The reaction O-[C3H9Si]* + MoCp2H2 → O-MoH(C5H5)2* + [C3H9Si]H (MoCp2H2 = bis(cyclopentadienyl)dihydridomolybdenum) at a full inhibitor layer of (dimethylamino)trimethylsilane (bound by SiMe3(NMe2) + H* → SiC3H9* + C2H7N; 2.8 per nm²), less one molecule per cell, on amorphous SiO2 with 4.1×10¹⁴ OH/cm² (1.45 nm² supercell, gas pressure 10 Pa) was studied in transition-state theory on rev-vdW-DF2//r2SCAN+rVV10 (remark: not checked against measurements; from a constrained structure, not a true saddle; one patch of a glass that a learned potential made; the slab has a lower form; with estimated vibrations), where its base-10 logarithm of the unimolecular rate constant from the adsorbed state in s⁻¹ at 250 °C equals -18.1.